HSE06 hybrid DFT gives the Ca-In pair (CaGa–InGa) in hexagonal gallium nitride (charge 0, spin 1/2, about C1 symmetry, nucleus: Ga with 4 N at 1.92 to 1.95 Å, 1.95 Å from the atom with the most spin) (remark: the isotropic part lacks core polarization) a ⁶⁹Ga isotropic hyperfine coupling of -96.7 MHz and a dipolar hyperfine coupling T(⁶⁹Ga) (A∥ = A_iso + 2T) of 1.26 MHz.

r²SCAN on HSE06 geometries gives the Li-vacancy pair (LiGa–VO) in monoclinic gallium oxide (charge +1, spin 1/2, on the Ga site with 4 O at a mean 1.84 Å and the O site with 3 Ga at a mean 1.91 Å, about C1 symmetry, nucleus: Ga with 4 O at 1.83 to 1.86 Å, 3.34 Å from the atom with the most spin) (remark: the isotropic part lacks core polarization; in a test radical the isotropic part was over 25% off the all-electron value) a ⁶⁹Ga isotropic hyperfine coupling of -23.0 MHz and a dipolar hyperfine coupling T(⁶⁹Ga) (A∥ = A_iso + 2T) of 0.61 MHz.